DFT results

Co$_{2}$GaGe (P4/mmm, #123)
functional: DFT (r2SCAN)
interband contribution to ε$_{2}$ at 0.5 eV: 16
interband contribution to ε$_{2}$ at 0.75 eV: 20
interband contribution to ε$_{2}$ at 1 eV: 11
interband contribution to ε$_{2}$ at 1.25 eV: 10
interband contribution to ε$_{2}$ at 1.5 eV: 13
interband contribution to ε$_{2}$ at 2 eV: 18

BaSr$_{2}$Ga$_{2}$Si$_{2}$ (Immm, #71)
functional: DFT (r2SCAN)
interband contribution to ε$_{2}$ at 3 eV: 12
interband contribution to ε$_{2}$ at 5 eV: 7.1

Hf$_{2}$CrNi (P4/mmm, #123)
functional: DFT (r2SCAN)
interband contribution to ε$_{2}$ at 0.5 eV: 51
interband contribution to ε$_{2}$ at 0.75 eV: 39
interband contribution to ε$_{2}$ at 1 eV: 32
interband contribution to ε$_{2}$ at 1.25 eV: 28
interband contribution to ε$_{2}$ at 1.5 eV: 27
interband contribution to ε$_{2}$ at 2 eV: 18

MgGaAl (P-6m2, #187)
functional: DFT (r2SCAN)
interband contribution to ε$_{2}$ at 0.5 eV: 59
interband contribution to ε$_{2}$ at 0.75 eV: 108
interband contribution to ε$_{2}$ at 1 eV: 50
interband contribution to ε$_{2}$ at 1.25 eV: 34
interband contribution to ε$_{2}$ at 1.5 eV: 35
interband contribution to ε$_{2}$ at 2 eV: 32

Y$_{4}$PdGe$_{3}$ (Pmm2, #25)
functional: DFT (r2SCAN)
interband contribution to ε$_{2}$ at 3 eV: 12
interband contribution to ε$_{2}$ at 5 eV: 8.5

Pt$_{12}$In$_{3}$Ge (P4/mmm, #123)
functional: DFT (r2SCAN)
interband contribution to ε$_{2}$ at 0.5 eV: 20
interband contribution to ε$_{2}$ at 0.75 eV: 29
interband contribution to ε$_{2}$ at 1 eV: 35
interband contribution to ε$_{2}$ at 1.25 eV: 28
interband contribution to ε$_{2}$ at 1.5 eV: 37
interband contribution to ε$_{2}$ at 2 eV: 45

BaNi2P4 (Immm)
functional: DFT (r2SCAN)
interband contribution to ε$_{2}$ at 0.5 eV: 36
interband contribution to ε$_{2}$ at 0.75 eV: 19
interband contribution to ε$_{2}$ at 1 eV: 11
interband contribution to ε$_{2}$ at 1.25 eV: 12
interband contribution to ε$_{2}$ at 1.5 eV: 14
interband contribution to ε$_{2}$ at 2 eV: 12

La2Nb2N5 (C2/m)
functional: DFT (r2SCAN)
interband contribution to ε$_{2}$ at 3 eV: 5.8
interband contribution to ε$_{2}$ at 5 eV: 9.2

Sr2PdPt (Fm-3m)
functional: DFT (r2SCAN)
interband contribution to ε$_{2}$ at 0.5 eV: 37
interband contribution to ε$_{2}$ at 0.75 eV: 38
interband contribution to ε$_{2}$ at 1 eV: 36
interband contribution to ε$_{2}$ at 1.25 eV: 32
interband contribution to ε$_{2}$ at 1.5 eV: 32
interband contribution to ε$_{2}$ at 2 eV: 16

CaAu$_{3}$Bi (Cmcm, #63)
functional: DFT (r2SCAN)
interband contribution to ε$_{2}$ at 3 eV: 8.3
interband contribution to ε$_{2}$ at 5 eV: 5.7

Ti$_{4}$NbIr$_{5}$ (P4/mmm, #123)
functional: DFT (r2SCAN)
interband contribution to ε$_{2}$ at 0.5 eV: 89
interband contribution to ε$_{2}$ at 0.75 eV: 29
interband contribution to ε$_{2}$ at 1 eV: 20
interband contribution to ε$_{2}$ at 1.25 eV: 19
interband contribution to ε$_{2}$ at 1.5 eV: 20
interband contribution to ε$_{2}$ at 2 eV: 29

Sr2ZnAl3 (Cm)
functional: DFT (r2SCAN)
interband contribution to ε$_{2}$ at 3 eV: 17
interband contribution to ε$_{2}$ at 5 eV: 3.7

TaCoRuIn (F-43m, #216)
functional: DFT (r2SCAN)
interband contribution to ε$_{2}$ at 0.5 eV: 31
interband contribution to ε$_{2}$ at 0.75 eV: 20
interband contribution to ε$_{2}$ at 1 eV: 11
interband contribution to ε$_{2}$ at 1.25 eV: 17
interband contribution to ε$_{2}$ at 1.5 eV: 17
interband contribution to ε$_{2}$ at 2 eV: 17

Zr$_{2}$Ta$_{3}$Ru (P6$_{3}$/mmc, #194)
functional: DFT (r2SCAN)
interband contribution to ε$_{2}$ at 3 eV: 15
interband contribution to ε$_{2}$ at 5 eV: 11

BaAu$_{5}$Ga$_{2}$ (Immm, #71)
functional: DFT (r2SCAN)
interband contribution to ε$_{2}$ at 3 eV: 6.4
interband contribution to ε$_{2}$ at 5 eV: 6.5

MnCo (R-3m)
functional: DFT (r2SCAN)
interband contribution to ε$_{2}$ at 3 eV: 15
interband contribution to ε$_{2}$ at 5 eV: 6.3

Sr2RhPtN (P4/mmm)
functional: DFT (r2SCAN)
interband contribution to ε$_{2}$ at 0.5 eV: 46
interband contribution to ε$_{2}$ at 0.75 eV: 22
interband contribution to ε$_{2}$ at 1 eV: 21
interband contribution to ε$_{2}$ at 1.25 eV: 18
interband contribution to ε$_{2}$ at 1.5 eV: 15
interband contribution to ε$_{2}$ at 2 eV: 12

SrScHfPt$_{2}$ (I-4m2, #119)
functional: DFT (r2SCAN)
interband contribution to ε$_{2}$ at 0.5 eV: 68
interband contribution to ε$_{2}$ at 0.75 eV: 33
interband contribution to ε$_{2}$ at 1 eV: 18
interband contribution to ε$_{2}$ at 1.25 eV: 15
interband contribution to ε$_{2}$ at 1.5 eV: 16
interband contribution to ε$_{2}$ at 2 eV: 13

Ti$_{3}$PdC (Cmcm, #63)
functional: DFT (r2SCAN)
interband contribution to ε$_{2}$ at 3 eV: 12
interband contribution to ε$_{2}$ at 5 eV: 9.3

La$_{2}$RhAu$_{3}$ (Pmm2, #25)
functional: DFT (r2SCAN)
interband contribution to ε$_{2}$ at 0.5 eV: 61
interband contribution to ε$_{2}$ at 0.75 eV: 41
interband contribution to ε$_{2}$ at 1 eV: 26
interband contribution to ε$_{2}$ at 1.25 eV: 24
interband contribution to ε$_{2}$ at 1.5 eV: 21
interband contribution to ε$_{2}$ at 2 eV: 16

Y$_{3}$IrPd$_{2}$Sn$_{3}$ (P-62m, #189)
functional: DFT (r2SCAN)
interband contribution to ε$_{2}$ at 3 eV: 18
interband contribution to ε$_{2}$ at 5 eV: 8.0

BaPt$_{3}$In$_{4}$ (P4/mmm, #123)
functional: DFT (r2SCAN)
interband contribution to ε$_{2}$ at 3 eV: 8.3
interband contribution to ε$_{2}$ at 5 eV: 4.4

MgCoAl$_{4}$ (Pmma, #51)
functional: DFT (r2SCAN)
interband contribution to ε$_{2}$ at 3 eV: 25
interband contribution to ε$_{2}$ at 5 eV: 6.2

SrAgAl$_{4}$ (Cmcm, #63)
functional: DFT (r2SCAN)
interband contribution to ε$_{2}$ at 3 eV: 13
interband contribution to ε$_{2}$ at 5 eV: 4.0

Sc$_{4}$SbSe$_{2}$S (P2/m, #10)
functional: DFT (r2SCAN)
interband contribution to ε$_{2}$ at 3 eV: 6.8
interband contribution to ε$_{2}$ at 5 eV: 7.7

LaNi$_{2}$Ge (R-3m, #166)
functional: DFT (r2SCAN)
interband contribution to ε$_{2}$ at 3 eV: 9.6
interband contribution to ε$_{2}$ at 5 eV: 6.6

BaSc$_{2}$P$_{2}$ (I4/mmm, #139)
functional: r²SCAN+rVV10
interband contribution to ε$_{2}$ at 0.5 eV: 19
interband contribution to ε$_{2}$ at 0.75 eV: 23
interband contribution to ε$_{2}$ at 1 eV: 13
interband contribution to ε$_{2}$ at 1.25 eV: 7.8
interband contribution to ε$_{2}$ at 1.5 eV: 2.6
interband contribution to ε$_{2}$ at 2 eV: 4.8

HfCu3Si2 (C2/m)
functional: DFT (r2SCAN)
interband contribution to ε$_{2}$ at 0.5 eV: 58
interband contribution to ε$_{2}$ at 0.75 eV: 36
interband contribution to ε$_{2}$ at 1 eV: 27
interband contribution to ε$_{2}$ at 1.25 eV: 22
interband contribution to ε$_{2}$ at 1.5 eV: 22
interband contribution to ε$_{2}$ at 2 eV: 19

TaIrZn$_{2}$ (Pmmn, #59)
functional: DFT (r2SCAN)
interband contribution to ε$_{2}$ at 3 eV: 15
interband contribution to ε$_{2}$ at 5 eV: 14

Sc3Pd2Ga7 (Cmmm)
functional: DFT (r2SCAN)
interband contribution to ε$_{2}$ at 3 eV: 12
interband contribution to ε$_{2}$ at 5 eV: 9.4

Ti$_{2}$Pt$_{3}$Cu$_{2}$ (C2/m, #12)
functional: DFT (r2SCAN)
interband contribution to ε$_{2}$ at 3 eV: 23
interband contribution to ε$_{2}$ at 5 eV: 9.1

Zr$_{5}$Ge$_{3}$ (I4/mcm, #140)
functional: DFT (r2SCAN)
interband contribution to ε$_{2}$ at 0.5 eV: 82
interband contribution to ε$_{2}$ at 0.75 eV: 39
interband contribution to ε$_{2}$ at 1 eV: 25
interband contribution to ε$_{2}$ at 1.25 eV: 21
interband contribution to ε$_{2}$ at 1.5 eV: 17
interband contribution to ε$_{2}$ at 2 eV: 17